Computed values

binary-encounter-Bethe (BEB) theory on Hartree-Fock orbitals with an ωB97M-V threshold predicts that gaseous PH(tBu) (name: (tert-butyl)hydridophosphorus) (remark: this method missed its lab check) has a peak total electron-impact ionization cross section of 14.6 Å². harmonic transition-state theory on optB88-vdW//rev-vdW-DF2 gives the reaction Ru(C6H6)(tmm)* → Ru(CH2C(CH)CH2)(C6H6)* + H* on Ru(0001) precovered with 7.5 NH per nm² (1.59 nm² cell, tmm: trimethylenemethane) (remark: the same calculation in rev-vdW-DF2 missed its lab check on clean surfaces' barriers; the layer has a lower arrangement that the search missed; may be too fast, as any rise to the separated fragments isn't counted) a log10 of the forward rate constant in s⁻¹ (200 °C) of 6.1, a log10 of the forward rate constant in s⁻¹ (300 °C) of 7.2 and a log10 of the forward rate constant in s⁻¹ (400 °C) of 8.0. ωB97M-V//ωB97X-D3(BJ) gives the gas-phase addition Mo((CH3)3CN)2Cl2 + Si2H6 → Mo(SiH3NC(CH3)3)((CH3)3CN)(SiH3)Cl2 a Eckart tunneling factor at the highest transition state (100 °C) of 1.1, a Eckart tunneling factor at the highest transition state (200 °C) of 1, a Eckart tunneling factor at the highest transition state (300 °C) of 1 and a Eckart tunneling factor at the highest transition state (400 °C) of 1. r²SCAN+rVV10 predicts that a surface O atom (bonded to H and Zn, and to Hf of the adsorbate; donating an H bond to O; 0.1 Å below the adsorbate-free surface's top heavy atom) beside the adsorbed product of the step O-H* + Hf(NEtMe)4 → O-Hf(NEtMe)3* + HNEtMe on hydroxylated wurtzite ZnO(10-10), with 3.0 terminal OH, 3.0 bridging OH and 3.0 H2O per nm² (coverage 0.75 per nm²) (remark: the product may have lower forms) has a bond length O-H of 0.99 Å, a bond length O-Zn of 1.94 Å, a bond length O-Hf (to the adsorbate) of 2.11 Å and a hydrogen-bond length from H to its acceptor (donated to O) of 1.73 Å. PBE0-D3(BJ)/SMD//B3LYP-D4 gives the aqueous reaction H2O2 + Ti(OH)3(NHTiF3) → TiF3(OOH) + Ti(OH)3(NH2) (undissociated molecules at 1 mol/L in pure water, no explicit solvent) (remark: checked against only a few measurements) a Gibbs energy of reaction at 25 °C of -79.0 kJ/mol. r2SCAN gives an O atom (bonded to 3 Ga; 2.55 Å from the defect) at an O vacancy holding one H (charge +1; as H on metal; the missing O was bonded to 3 Ga; nearest metals Ga at 2.0 Å, Ga at 2.1 Å, Ga at 2.2 Å, In at 3.5 Å and In at 3.7 Å) in amorphous In-Ga oxide (In:Ga = 1:5) (remark: such values missed their lab check; a learned potential made the glass) a quadrupole coupling C_Q of ¹⁷O of 4.68 MHz and a field-gradient asymmetry η of 0.60. optB86b-vdW on r²SCAN geometries predicts that Bi incorporated on the Si sublattice in TiSi2 (Cmcm, No. 63) (most stable of the symmetry-inequivalent sites) (remark: not checked against measurements) has a solution energy (against bulk Bi and bulk Si) of 2.86 eV. HSE06 predicts that the P–Y complex (P(Ge)–Y(Ge)) in alpha-quartz GeO2 (P3121, No. 152) (charge +1, spin 1/2, about C1 symmetry, nucleus: Ge with 4 O at 1.74 Å, 4.42 Å from the atom with the most spin) (remark: a lower, rearranged state exists; the isotropic part lacks core polarization) has an isotropic ⁷³Ge hyperfine coupling a of 0.78 MHz and an axial ⁷³Ge hyperfine coupling b (A∥ = a + 2b) of -0.02 MHz. PBEsol predicts that a CuInP2S6-type monolayer of CuYP2S6 (in a form with the mobile ion in the middle plane, moved towards the phosphorus, on the polar form's lattice) (remark: not checked against measurements) has an energy relative to the polar form of 109.09 meV per 10-atom cell. r2SCAN gives Cu_Si at the CoSi2(111)/Ru(0001) coincidence interface (Si-terminated CoSi2) (replacing silicon 2.5 Å away from the interface, one solute atom every 0.86 nm², ruthenium strained 2% and 2% to fit a 7:13 ratio of surface cells at 5.2° rotation) (remark: not checked against measurements; an idealized interface, with no sites tried inside the Ru) a segregation energy from a substitutional site in bulk CoSi2 (negative if bound) of -0.39 eV. RPBE on r²SCAN geometries predicts that the recoil ejection of N from the surface of initially bare Mo(110), then modified (added N: 1.2 per nm²) (kick along the outward normal to the N atom, which has 4 N-Mo bonds to the surface and is outermost, 0.84 nm² cell at 0 K) (remark: the same calculation in r2SCAN missed its lab check on differences between elements' cohesive energies) has a frozen-atom removal energy (to take neutral N far away with every atom frozen) of 6.36 eV. r2SCAN predicts that one iodine atom captured by a single vacancy in W (Pm-3n, No. 223) (energetically favoured W site, I bonded to 14 W, with vacancy creation, I2 gas as I source) (remark: not checked against measurements) has a solution energy (without zero-point energy) of 5.17 eV and a solution energy (with zero-point energy) of 5.19 eV. r²SCAN+rVV10 predicts that anatase TiO2(001), initially bare, in which S has replaced 0.8 O nm⁻² (1.28 nm² surface cell) (remark: the starting surface has a lower form) has a mean Bader charge (added S bonded to 2 Ti) of -1.00 e and a mean S-Ti bond length (added S bonded to 2 Ti) of 2.410 Å. rev-vdW-DF2 gives an ordered monolayer of the alcohol C12H26O (R-OH → RO* + ½ H2, R = dodecyl) on clean Ag(111) (2-molecule cell, 3.97 molecules/nm²) (remark: this kind of calculation missed its lab check) a monolayer thickness (from the uncoated surface's top atom to the molecules', not counting H) of 12.5 Å. rev-vdW-DF2 predicts that the band of the antisymmetric C-H stretch of CH3 bonded to Si (6 modes per cell) at the reacting site before the step O-SiMe3* + MgCp2 → O-Mg(C5H5)* + Si(C5H5)Me3 (earlier: SiMe3(NMe2) binds at O-H and loses NMe2 as HNMe2) on α-cristobalite SiO2(101) with 4.9 single silanols per nm² (1.6 nm² cell) (remark: not checked against measurements) has an infrared intensity (per cell, field normal to the surface) of 14 km/mol. ωB97M-V/SMD//B3LYP-D4 predicts that the intermediate in the aqueous cleavage of the Si-H bond of SiH(SiH3)(OH)-H (a cluster model of silicon) by water (3 further explicit waters, in pure water, associative path; at this point: adduct) has a Si-H Wiberg bond order (bond to the leaving group) of 0.77, an intrinsic atomic orbital charge on the central Si of 0.94 e and an intrinsic atomic orbital charge on the leaving H of -0.30 e.